Calculated properties

According to r2SCAN, an O atom (bonded to 2 In and 1 Ga; 2.66 Å from the defect) at interstitial H (charge +1; as a hydroxyl; nearest metals In at 2.5 Å, Zn at 2.6 Å, Zn at 2.8 Å, Ga at 2.9 Å and Zn at 3.2 Å) in InGaZnO<sub>4</sub> (amorphous, low density, 5.53 g/cm³) (remark: not checked against measurements; a learned potential made the glass; without the cell's charged background, about 0.2 eV higher per unit of positive charge; with the core hole its sign may differ) has an initial-state O 1s binding-energy shift (relative to its element's mean in the defect-free film) of -0.29 eV and an initial-state O 1s binding-energy shift (relative to the same atom without the defect) of 0.22 eV.